DFT results

At the r2SCAN level, the v_In–Hᵢ complex in InGaZnO₄ (space group P2/m) (cation-ordered structure, In site coordinated by 6 O, average distance 2.19 Å, total magnetic moment 2 μB for q = +2 and 1 μB for q = +1) (remark: the same atoms are lower as another defect; one vibration describes it poorly; one charge would lose its carrier to a band; such values missed their lab check) shows an effective phonon energy (charge +2, along the +2/+1 configuration coordinate) of 15 meV, a Huang Rhys factor (charge +1, from the geometry of charge +2) of 54 and an effective phonon energy (charge +1, along the +2/+1 configuration coordinate) of 25 meV.

At the HSE06 level, Y on Zr's site in monoclinic ZrO2 (space group P21/c) (net spin 2 μB at charge +1 and 1 μB at charge 0, in a metastable form at charge 0) (remark: the same atoms are lower as another defect; such values missed their lab check) shows an effective phonon energy (charge +1, along the +1/0 configuration coordinate) of 31 meV, a relaxation energy (charge 0, from the geometry of charge +1) of 1.29 eV, a Huang Rhys factor (charge 0, from the geometry of charge +1) of 32, an effective phonon energy (charge 0, along the +1/0 configuration coordinate) of 36 meV and an emission width at 0 K (electron capture at charge +1) of 0.54 eV.